Computed values

transition-state theory on ωB97M-V//r²SCAN+rVV10 gives the reaction O-H* + MoO2Cl2 → O-MoO2Cl* + HCl at a full inhibitor layer of trimethoxy(propyl)silane (bound by Si(nPr)(OMe)3 + H* → SiC5H13O2* + CH4O; 1.6 per nm²), less one molecule per cell, on amorphous Ta2O5 with 4.7 OH per nm² (1.27 nm² cell, gas at 10 Pa) (remark: not checked against measurements; an unconfirmed saddle; one patch of a glass that a learned potential made; the slab has a lower form; with estimated vibrations) an Arrhenius E$_a$ of the reaction from the adsorbed state at 400 °C of 0.66 eV, a base-10 logarithm of the unimolecular rate constant from the adsorbed state in s⁻¹ at 400 °C of 8.2 and a log10 of the reaction probability at 400 °C of -1.1.